[PBEsol on r²SCAN+rVV10 geometries] a free-standing (110) film of 8 cation layers cut from monoclinic (P21/c) ZrO2, with 3 H2O taken up on each face per 39 Å² cell (remark: the same calculation in r2SCAN+rVV10 missed its lab check): specific surface energy (mean of both faces, relative to the crystal and free H2O at 0 K) = -0.35 J m-2, average adsorption energy E_ads per H2O molecule, referenced to the clean slab (negative if favourable) = -1.378 eV
[LDA on r²SCAN+rVV10 geometries] a free-standing (001) film of 6 cation layers cut from tetragonal (P42/nmc) Hf0.5Zr0.5O2, indexed on a 3.6 × 3.6 × 5.2 Å cell, Hf and Zr in alternate planes, with 1 × (O replaced by NH) on each face per 26 Å² cell (remark: not checked against measurements): specific surface energy (mean of both faces, relative to the crystal and free NH3 and H2O at 0 K) = 2.29 J m-2, formation energy relative to bulk monoclinic P21/c and gas-phase NH3 and H2O at 0 K = 695.3 meV per cation, energy of the parent bulk crystal relative to the bulk monoclinic (P21/c) phase = 84.5 meV per cation, energy per O-to-NH exchange on the clean film by reaction with NH3 and loss of H2O (products minus reactants) = 0.939 eV
[r²SCAN on r²SCAN+rVV10 geometries] a free-standing (101) film of 4 cation layers cut from polar orthorhombic (Pca21) HfO2, polar axis c, with 3 H2O taken up on each face and 1 × (H⁺ taken off on the positive face and H⁺ added on the negative face) per 36 Å² cell (remark: not checked against measurements): specific surface energy (mean of both faces, relative to the crystal and free H2O at 0 K) = -0.15 J m-2, E_rel w.r.t. monoclinic P21/c bulk and H2O(g) at 0 K = -23.1 meV per cation, energy of the parent bulk crystal relative to the bulk monoclinic (P21/c) phase = 61.7 meV per cation, energy change per cell on H2O uptake, relative to the bare film (negative if favourable) = -9.520 eV